(CH3)2NNH2_ads on tungsten (110) was studied in rev-vdW-DF2 (remark: this method missed its lab check on binding energies), where its harmonic Gibbs free energy of adsorption at 10 Pa and 200 °C equals -0.49 eV, its harmonic Gibbs free energy of adsorption at 10 Pa and 300 °C equals -0.21 eV and its harmonic Gibbs free energy of adsorption at 10 Pa and 400 °C equals 0.06 eV. gaseous HfCpBr2 (name: dibromo(cyclopentadienyl)hafnium) was studied in r²SCAN-D4//ωB97X-D3(BJ) (remark: not checked against measurements), where its IE_v equals 6.84 eV, its IP_ad equals 6.75 eV and its vertical electron affinity (VEA) equals 0.59 eV. the hcp Ru(0001) / 2 atomic planes of bcc Mo(110) / hcp Ru(0001) junction (listed from the bottom up, matched at 15:14:15 surface cells, strained by up to 1.8%, each crystal's close-packed rows turned from the last one's by 11° then 11°) was studied in r²SCAN (remark: an idealized interface), where its interfacial separation between Mo and the overlying Ru equals 2.28 Å and its minimum interatomic distance d(Mo–Ru) from the Mo to the upper Ru equals 2.45 Å. a 4-atom Al cluster on 4H-SiC(0001), with one H on each top Si atom (lowest form found, unreacted with the surface) was studied in r²SCAN+rVV10 (remark: this method missed its lab check; a larger cell may hold a lower, longer shape), where its binding energy per atom relative to isolated adatoms (positive = bound) equals 1.45 eV, its reaction energy for cluster(N) → cluster(N−1) + isolated adatom, all adsorbed equals 2.25 eV, its energy per atom relative to the bulk metal equals 1.98 eV, its mean adsorption energy per atom relative to free atoms (positive = exothermic) equals 1.75 eV and its energy required to break up into separate 2- and 2-atom clusters on the surface equals 2.65 eV. Within r²SCAN+rVV10, wurtzite Ga0.75Sc0.25N with Lu on 4.17% of the cation sites (stress-free, one quasi-random Ga34Sc12Lu2N48 cell) (remark: not checked against measurements) is found to have a basal-plane static dielectric constant at fixed strain of 10.52 and a low-frequency dielectric constant for E ∥ c, clamped cell of 12.84. Within PBEsol on HSE06 geometries, the model's only As atom bonded to two Ga, one Al and one H in the GaAs in a stack of Al$_2$O$_3$ on the As-terminated (001) face of GaAs (remark: atoms' shifts narrowly missed their lab check; one small model of the interface) is found to have an initial-state As 3d binding-energy shift (relative to the mean line inside the GaAs) of -0.36 eV. An H atom (neighbours In at 1.99 Å (which has 4 O), In at 2.00 Å (5 O); nearest O at 2.48 and 2.65 Å) at interstitial H (charge -1; as H on metal; nearest metals In at 2.0 Å, In at 2.0 Å, Zn at 2.4 Å, Zn at 2.9 Å and In at 3.1 Å) in amorphous InGaZnO4 of low density (5.53 g/cm³) was studied in r²SCAN (remark: such values missed their lab check, which had only other elements; a learned potential made the glass; usually not the lowest form at this charge), where its ²H NMR quadrupolar coupling parameter C_Q equals 0.028 MHz and its electric field gradient asymmetry parameter equals 0.86. Within transition-state theory on optB88-vdW//r²SCAN+rVV10 (no better than guessing on published processes), the initial uptake of tetrakis(dimethylamido)molybdenum after the inhibitor (dimethylamino)trimethylsilane (100 Pa; a full layer wherever it stays) on bare (100) face of TiN vs. amorphous SiO$_2$ with 4.1 OH per nm² (precursor pressure at the surface 10 Pa) (remark: r2SCAN+rVV10 missed its lab check on sticking probabilities; first steps on ideal surfaces, not a film's selectivity; one patch of a glass that a learned potential made; the slab has a lower form; this approach missed its lab check on selectivity; uptake on SiO2 is rough; uptake on TiN(100) may be too high) is found to have an orders of magnitude in uptake-rate ratio, TiN(100) over SiO$_2$, at 150 °C of 31.6 and an orders of magnitude in uptake-rate ratio, TiN(100) over SiO$_2$, at 250 °C of 27.2.